{"formula": "CCCHO on Ir(100)", "xc": "rev-vdW-DF2", "remark": "this method missed its lab check", "formation energy (against CH4(g), H2O(g) and H2(g)) [eV]": 3.65}
{"formula": "bare tetragonal SrTiO3(001), TiO2-ended", "case": "ordered monolayer of the carboxylic acid C9H18O2 (R-COOH → RCOO* + H*, R = octyl, H* on a surface anion), 3.3 molecules per nm², 1 per cell", "xc": "rev-vdW-DF2", "number of gauche bonds in the tails [per cell]": 0, "mean number of bonds to the surface [per molecule]": 2, "mean bond length from the molecule's O to the surface's Ti [Å]": 2.06}
{"formula": "F-doped (11-24)[1-100] symmetric tilt GB in hcp Ru", "case": "one solute atom per 0.65 nm²", "xc": "RPBE", "remark": "the same calculation in r2SCAN missed its lab check", "segregation energy from a substitutional site in bulk Ru (negative if bound) (most stable site) [eV]": -1.76}
{"formula": "pentatungsten trisilicide (W₅Si₃)", "sg": "#140", "case": "W5Si3-type structure, in shear on (110) along [001], other stresses relaxed", "xc": "r2SCAN meta-GGA", "distance between the W-Si neighbours that the load stretches most (at 28% shear strain) [Å]": 3.590}
{"formula": "bare wurtzite ZnO(10-10)", "case": "Ti atom (in C9H21O3Ti; bonded to 3 O, and to 2 O and Zn of the surface) of the adsorbed product of the step Ti(OiPr)4 → Ti(OiPr)3* + OiPr*, coverage 0.75 per nm²", "xc": "HSE06 ΔSCF on r2SCAN+rVV10 geometries", "remark": "its lab check passed, but had no case like this; its calibration, in a metal, may not carry over; the product may have lower forms; less sure, as electrons probably drifted into a level that the hole pulls down; less sure for a transition metal in a compound", "core-level Ti 2p3/2 binding energy (from the vacuum level of the adsorbate-free surface, calibrated to one measured line) [eV]": 463.28}
{"formula": "the reaction W(CO)3* → W(CO)2* + CO* on W(110)", "xc": "r2SCAN+rVV10//rev-vdW-DF2", "remark": "this method puts whole depositions too far uphill", "reaction energy (each species adsorbed separately) [eV]": -0.17}
{"formula": "bare Al(111)", "case": "ordered monolayer of the alkyne C10H18 (R-C≡CH → RCC* + ½ H2, R = octyl)", "xc": "r2SCAN+rVV10 on rev-vdW-DF2 geometries", "remark": "this kind of calculation missed its lab check", "packing density with the lowest energy per molecule (out of 3.63, 4.15 and 4.84) [molecules/nm²]": 3.63}
{"formula": "aluminum arsenide (AlAs)", "case": "(O_As + Hᵢ) complex, charge +2, Cs symmetry, local vibrational mode: the 3rd highest of 7, a bend or wag of H across its bond to O", "xc": "HSE06 at r2SCAN's lattice", "harmonic wavenumber (64-site cell, one k-point) [cm-1]": 579}